First-principles data

Crystal	System	Functional	Remark	Result
low-density SiO2 glass	one Cl2 molecule, diffusion bottleneck of a single cell, in an Si9O9 ring, centered 2.3 Å from the closest atom of the guest-free glass, closest contact d(Cl–O) = 2.68 Å	transition-state theory on r2SCAN+rVV10	not checked against measurements; the glass is a bond-switching model; may hold only below about 10^3 Pa; uncertain by an order of magnitude or more; a real film may be far more permeable	log10 of that cell's dilute-gas permeability in mol/(m s Pa) at 25 °C -30.3
carbon-bridged OSG (SiCOH) with bridging CH2:O = 1:3 (model Si32C16O48H32)	one CH4 molecule, at the bottleneck of a single glass model, ring made of 8 Si, 3 C and 5 O, centered 1.76 Å from the nearest atom of the undeformed glass, closest gas–glass pair H–H at 1.90 Å	transition-state theory on r2SCAN+rVV10	not checked against measurements; the glass is a bond-switching model; uncertain by an order of magnitude or more; a real film may be far more permeable	log10 of that cell's dilute-gas permeability in mol/(m s Pa) at 25 °C -28.9; log10 of that cell's dilute-gas permeability in mol/(m s Pa) at 200 °C -23.8; log10 of that cell's dilute-gas permeability in mol/(m s Pa) at 400 °C -21.1
organosilicate glass (SiCOH) with two methyl groups to three Si (modelled as Si27C18O45H54)	one NO molecule, at one cell's bottleneck, centred 1.71 Å from the nearest atom of the undisturbed glass, closest contact O to H 2.52 Å	transition-state theory on r2SCAN+rVV10	not checked against measurements; the glass is a bond-switching model; the search can miss sites where the gas takes an electron or reacts; what the saddle joins is unconfirmed; the top is approximate, as no saddle converged; uncertain by an order of magnitude or more; a real film may be far more permeable	log10 of that cell's dilute-gas permeability in mol/(m s Pa) at 25 °C -16.2; log10 of that cell's dilute-gas permeability in mol/(m s Pa) at 200 °C -15.6; log10 of that cell's dilute-gas permeability in mol/(m s Pa) at 400 °C -15.2
SiOCN (amorphous, 11 at% H, model formula Si40O40N18C10H14)	one Xe atom, in the ring of 11 Si, 2 C, 2 N and 7 O atoms forming one cell's bottleneck, centered 2.32 Å from the closest atom of the undeformed glass, with a closest contact of 2.56 Å between Xe and H	transition-state theory on r2SCAN+rVV10	not checked against measurements; the glass is a bond-switching model; uncertain by an order of magnitude or more; a real film may be far more permeable	log10 of that cell's dilute-gas permeability in mol/(m s Pa) at 200 °C -26.0; log10 of that cell's dilute-gas permeability in mol/(m s Pa) at 400 °C -22.6